| crystal | space group | case | method | remark | result |
|---|---|---|---|---|---|
| antiperovskite Ca$_{3}$SnO | - | $\mathrm{C_{O}}$, sublattice concentration 1/8 | PBEsol | - | energy of substitution 7.5 eV |
| FePt2Ni | P4mm | - | r2SCAN | - | unit-cell edge length a 2.745 angstrom; c lattice constant 7.143 angstrom |
| 2H-NbS$_{2}$ | P6$_{3}$/mmc, No. 194 | $\mathrm{Br_{S}}$, dopant: Br, 25% | r2SCAN+rVV10 | - | density of states N(E) averaged over approximately E$_{F}$ ± 0.4 eV 0.421 states/eV per atom |
| Ta$_{5}$Rh | P4/mmm, No. 123 | - | PBEsol | - | enthalpy of formation -0.2 eV atom⁻¹ |
| Ca3Zn9In2Ga | Fmm2 | - | SevenNet-0 (machine-learned potential) | doubtful: the cell and its end members may not have kept one structure | ΔH$_{mix}$ relative to CaZn$_{3}$Ga (I4mm) and CaZn$_{3}$In (I4mm) 0.887 meV/atom |
| CoPt$_{9}$Sn$_{2}$ | P4/mmm, No. 123 | - | PBEsol+DMFT | not the ground state | largest persistent d-electron local moment in the paramagnet 1.840 Bohr magnetons; largest instantaneous d-shell magnetic moment 1.965 Bohr magnetons |
| TiCl$_{2}$ | R3m, No. 160 | two-dimensional (2D) nanosheet, 2 ML | r2SCAN+D3(BJ) | - | hole eff. mass (directional harmonic avg.) 0.601 mₑ |
| CuInSnTe3Se | P1 | - | HSE06 | - | mean nearest-neighbour (NN) distance of selenium for a coordination number of 3 2.562 angstrom |